Ca(BF4)2 (C2/m) by r²SCAN+rVV10 → conduction-band effective mass 8° off the bc-plane normal 4.2 mₑ, electron m* (∥ b) 5.2 mₑ, electron effective mass at 8° from the c axis 6.3 mₑ
Nb4Pt5Ge5 (No. 82) by DFT-r2SCAN → m_e* (∥ ab) 0.76 mₑ, electron effective mass along [001] 0.30 mₑ
Tl2MoBr4Cl2 (No. 12) by r²SCAN+U+rVV10 → effective mass m_n* for electrons 19° away from the a axis 0.81 mₑ, m_e* (19° from c*) 1.2 mₑ
CsTlNiBr4 (P21/m) by r²SCAN+U+rVV10 → electron m* (∥ b) 31 mₑ